{"formula": "3C-SiC (F-43m) containing 1.5×10²¹ cm⁻³ of substitutional As_C (3.12% of the C sublattice)", "case": "neutral dopants arranged periodically, fixed undoped r2SCAN cell, without spin-orbit interaction", "xc": "HSE06 on r²SCAN geometries", "remark": "not checked against measurements", "ratio of doped to pristine band group velocity at the Fermi level, with supercell folding corrected for": 1.03, "Bloch character of the unfolded band at the Fermi energy [%]": 86, "relative As weight in the band's Fermi-surface states [%]": 3.2, "host band weight on the substitution site before doping (at the Fermi surface) [%]": 0.9}
{"formula": "amorphous InGaO_x (In/Ga = 2/1)", "case": "Ga atom (bonded to 4 O at 1.80 to 1.89 Å) (the lower in coupling of 2 such), defect-free quenched configuration #1", "xc": "r2SCAN", "remark": "such values missed their lab check; a learned potential made the glass; the sign means little, as η is near 1", "⁷¹Ga NMR quadrupolar coupling parameter C_Q [MHz]": 18.0, "electric-field-gradient (EFG) asymmetry η": 0.94}
{"formula": "TiO2 in the rutile structure with Ti partially replaced by Al and P (1 and 1, respectively, in 8 formula units)", "case": "energetically most favorable arrangement found, no external stress, P1 space group, axes of the rutile parent cell with a ≤ b, single-domain fixed-cell response at 0 K", "xc": "LDA", "remark": "the same calculation in r2SCAN+rVV10 missed its lab check; the cell is polar, so this may be a frozen ferroelectric's response; undoped rutile TiO2 comes out much too soft", "orientationally averaged static dielectric constant": 41.7, "static k-value in the a direction": 33.9, "static dielectric constant along b": 40.9, "static relative permittivity along the c axis": 50.5}
{"formula": "α-GaN", "case": "Zn_i, direction-averaged, q = +2, n_def = 1e20 cm⁻³, carrier-phonon scattering not included", "xc": "r²SCAN + T-matrix and Boltzmann transport", "remark": "this method missed its lab check on dopants that give free carriers; the defect's scattering is probably a little low", "lattice thermal conductivity κL at 300 K with the defect modeled as a massless force-constant perturbation [W m⁻¹ K⁻¹]": 110}
{"formula": "o-HfO2", "sg": "Pca21", "case": "V_Hf, net magnetization 0 μB (q = -2), 1 μB (q = -3), metastable geometry for q = -2", "xc": "HSE06", "remark": "one charge is never the lowest (negative U)", "ε(2−/3−) − Ev [eV]": 1.67, "Ec − ε(2−/3−) [eV]": 4.42}
{"formula": "O_i defect in amorphous In-Ga-Zn oxide, cation ratio In:Ga:Zn = 1:4:1", "case": "defect charge state -1, first coordination shell of O: 2 Ga at 1.89 and 2.05 Å, 1 In at 2.07 Å", "xc": "r2SCAN", "remark": "a learned potential made the glass", "Bader charge on that O atom [e]": -1.15}
{"formula": "corundum (Al2O3)", "case": "C_Al–N_O complex, charge-state-specific ground-state geometry", "xc": "r2SCAN", "remark": "not checked against measurements", "relaxation volume ΔV_rel of the -2 charge state, Fermi energy at the valence band edge [Å^3]": 10.7, "ΔV_rel (q = -2, EF = EC) [Å^3]": -5.2, "dE_f/dε_∥ ((001) biaxial strain, tension positive, charge state -2, EF = E_VBM) [meV/%]": -411, "minimum ∂E_form/∂ε over orientations, uniaxial tension along [100] with lateral relaxation, charge state -2, Fermi level at Ev [meV/%]": -178, "formation energy change per unit tensile strain under [100] uniaxial stress, highest value over orientations, q = -2, EF at the valence band maximum [meV/%]": -85}
{"formula": "amorphous Si3N4", "case": "one H2 molecule, at one cell's bottleneck, in a ring of 5 Si and 5 N atoms, centred 1.87 Å from the nearest atom of the undisturbed glass, closest contact H to N 1.94 Å", "xc": "r²SCAN on r²SCAN+rVV10 geometries", "remark": "not checked against measurements; a learned potential made the glass; for the intact gas, which may also react with the glass", "permeation barrier (highest point on the lowest-barrier path through the glass, relative to the free gas) [eV]": 2.05, "ETS − E_min for diffusion (TS: highest point of the easiest path through the glass, min: lowest-energy site) [eV]": 1.93}
{"formula": "gas-phase reaction HfCl3(OMe) → HfCl2(OMe) + Cl", "xc": "a collision-limit estimate on CCSD(T)//PBE0-D3(BJ)", "remark": "not checked against measurements", "upper limit of log10 k∞ (k∞ in s⁻¹) at 200 °C": -38.1, "upper limit of log10 k∞ (k∞ in s⁻¹) at 300 °C": -28.3, "upper limit of log10 k∞ (k∞ in s⁻¹) at 400 °C": -21.4}
{"formula": "the aqueous equilibrium [Fe(H2O)6]³⁺ + C2H8N2 ⇌ [Fe(C2H9N2)(OH)(H2O)4]³⁺ + H2O", "case": "ligand, in any protonation state: ethylenediamine", "xc": "LC-ωPBE-D3(BJ)/SMD//B3LYP-D4 with no outer waters", "remark": "the same calculation in ωB97M-V/SMD missed its lab check; the method's mean absolute error on like measurements is 8.8 log units", "common logarithm of the equilibrium binding constant at 25 °C": 21.5}
{"formula": "solution-phase reaction Sn(OH)3(OSn(OH)3) + CH3COOH = Sn(OH)3(OC(O)(CH3)) + Sn(OH)4 (as written, in water)", "case": "1 mol dm⁻³ in pure water, undissociated forms, no explicit solvent", "xc": "r²SCAN-D4/SMD//B3LYP-D4", "remark": "checked against only a few measurements", "reaction Gibbs energy ΔrG at 25 °C [kJ/mol]": 12.4}
{"formula": "an isolated pair of neutral Ru and Rh atoms", "case": "lowest electronic state found, relative to the separate atoms", "xc": "scalar-relativistic MP2", "remark": "not checked against measurements; far from CCSD(T), as second order isn't enough", "energy relative to the separated atoms at R = 1.4 Å [eV]": 18.94, "energy relative to the separated atoms at R = 1.5 Å [eV]": 8.376, "energy relative to the separated atoms at R = 1.6 Å [eV]": 2.044}
{"formula": "polar orthorhombic (Pca21) ZrO2 with Y on 3.12% of the cation sites, Ga on 3.12% of the cation sites and compensating vacancies on 1.56% of the O sites", "case": "stress-free, one quasi-random Zr30YGaO63 cell, lowest unconstrained path found for polarization reversal in 32 formula units", "xc": "PBEsol", "remark": "not checked against measurements; its saddle is one of uniform reversal", "barrier height for polarization switching [meV per formula unit]": 23.4}
{"formula": "the reaction Al(CH3)3I* → Al(CH3)2I* + CH3* on Al/Sc-terminated Al3Sc(111)", "xc": "harmonic transition-state theory on optB88-vdW//rev-vdW-DF2", "remark": "the same calculation in rev-vdW-DF2 missed its lab check on barriers; no saddle, as the path falls straight to the products", "log10 of the reverse reaction rate per site in s⁻¹ at unit coverages and 300 °C": 6.0}
{"formula": "gaseous AlBr2(NHMe2)", "case": "name: dibromo(dimethylamine)aluminium", "xc": "ωB97M-V//ωB97X-D3(BJ)", "remark": "not checked against measurements", "adiabatic electron affinity [eV]": 1.72}
{"formula": "pristine Cu(111)", "case": "tricarbonyl(trimethylenemethane)ruthenium adsorbed on a full inhibitor layer of CF3COOH (bound by CF3COOH → C2O2F3* + ½ H2; 6.1 per nm²), in-plane cell area 1.48 nm²", "xc": "r²SCAN+rVV10", "remark": "not checked against measurements", "adsorption energy of the intact molecule, negative when bound [eV]": -0.34}
{"formula": "clean AlN(10-10)", "case": "band of the twist of NH2 bonded to Al and N (mixed with the rock of NH2 bonded to Al and N; one mode per cell) at the reacting site after the step N2H4(g) → N2H3* + H* (at two bonded surface atoms (bare Al and bare N)), 1.2 nm² cell", "xc": "PBEsol", "remark": "not checked against measurements; the product may have lower forms; rough, from few k-points", "IR intensity per cell summed over both in-plane directions [km/mol]": 8.9}
{"formula": "the aqueous oxidation of the Si-Si bond of Si(OSiH3)(SiH3)2-SiH3 (a cluster model of silicon under its native oxide) by peracetic acid", "case": "3 further explicit waters, etchant at 1 mol/L, multistep oxidation", "xc": "ωB97M-V/C-PCM//B3LYP-D4", "remark": "this method missed its lab check", "Gibbs free energy of the reactant complex relative to the separated reactants at 25 °C [kJ/mol]": 34.5, "G_rel of the intermediate (adduct, 25 °C, separated reactants as reference) [kJ/mol]": 84.6, "TS2 free energy relative to the sum of the isolated reactants (Si-O forms as Si-Si and O-O break with H transfer, T = 25 °C) [kJ/mol]": 115.3, "free energy of the product complex with respect to the isolated reactants at 25 °C [kJ/mol]": -489.7}
{"formula": "gas-phase ion-pair formation e⁻ + GeMe3(OSiH3) → GeMe3⁺ + SiH3O⁻ + e⁻", "xc": "ωB97M-V//ωB97X-D3(BJ)", "remark": "not checked against measurements", "thermodynamic threshold (T = 0 K) [eV]": 7.86}
{"formula": "α-cristobalite SiO2(101) with 4.9 single silanols per nm²", "case": "reaction O-ZrCl3* + H → O-ZrCl2* + HCl (ligand's removal by a hydrogen atom; following O-H* + ZrCl4 → O-ZrCl3* + HCl; the grafted Zr is bonded to one O and one OH of the surface), 1.63 nm² cell", "xc": "RPBE//r²SCAN+rVV10", "remark": "not checked against measurements", "energy barrier relative to the adsorbed reactants [eV]": 0.19, "energy of the activated complex with the isolated reactants taken as zero [eV]": 0.23, "Ea,rev (from adsorbed products) [eV]": 0.31, "effective activation barrier E_eff (maximum height of any state above any preceding state, desorption included) [eV]": 0.23}
{"formula": "aqueous cleavage of the Si-O bond of Si(OCH3)2(CH2OC(O)(C(CH3)(=CH2)))-OCH3 by acid hydrolysis with H3O⁺", "case": "1 M etchant, 3 more waters treated explicitly, associative channel", "xc": "LC-ωPBE-D3(BJ)/SMD//B3LYP-D4", "remark": "this method missed its lab check; probably too high, as the hydronium must stay beside the bond", "Gibbs free energy of the reactant complex relative to the separated reactants at 25 °C [kJ/mol]": 15.2, "relative Gibbs energy of TS1 (Si-O bond forming and H transfer, 25 °C, separated reactants taken as zero) [kJ/mol]": 67.0, "ΔG of the first intermediate (adduct) vs. separated reactants at 25 °C [kJ/mol]": 54.7, "ΔG(separated reactants → adduct Int2) at 25 °C [kJ/mol]": 53.2, "Gibbs energy of the Si–O cleavage/H-transfer transition state TS2 at 25 °C relative to the reactants at infinite separation [kJ/mol]": 65.9, "free energy of the product complex with respect to the isolated reactants at 25 °C [kJ/mol]": 12.2}
{"formula": "an isolated pair of neutral N and Sn atoms", "case": "lowest electronic state found, relative to the separate atoms", "xc": "scalar-relativistic PBE0", "remark": "not checked against measurements", "energy relative to the separated atoms at R = 1 Å [eV]": 57.61, "energy relative to the separated atoms at R = 1.1 Å [eV]": 35.36, "energy relative to the separated atoms at R = 1.2 Å [eV]": 20.62, "energy relative to the separated atoms at R = 1.3 Å [eV]": 11.01, "energy relative to the separated atoms at R = 1.4 Å [eV]": 4.902, "energy relative to the separated atoms at R = 1.5 Å [eV]": 1.177}
{"formula": "Al", "sg": "Fm-3m", "case": "cleavage through a sheet of interstitial H in the (111) plane, 14.52 H per nm² or 1 per primitive cell of the plane, neutral cell, cut between atomic planes 2.30 Å apart", "xc": "r2SCAN", "remark": "the guests by themselves already part the crystal", "rigid decohesion energy at an opening of 2.2 Å [J m⁻²]": 1.749, "ideal work of separation (rigid, fully separated) [J m⁻²]": 1.929}
{"formula": "Ca2MgPt2", "sg": "Immm", "xc": "r²SCAN with spin–orbit coupling + Boltzmann transport", "remark": "the same calculation in r2SCAN missed its lab check", "a-axis phonon-limited resistivity at 295 K [μΩ-cm]": 9.44, "electrical resistivity due to phonon scattering at 295 K, current along b [μΩ-cm]": 12.7, "phonon-limited electrical resistivity along c at 295 K [μΩ-cm]": 14.1, "direction-averaged phonon-limited resistivity at 295 K [μΩ-cm]": 11.7}